[r2SCAN] P on an Al site at the Σ5 (310)[001] symmetric tilt grain boundary of θ-phase CuAl2, solute replacing Al at 2.4 Å from the GB plane, coverage of 1 atom per 0.91 nm² (remark: not checked against measurements): segregation energy from a substitutional site in bulk CuAl2 (negative if bound) = -0.04 eV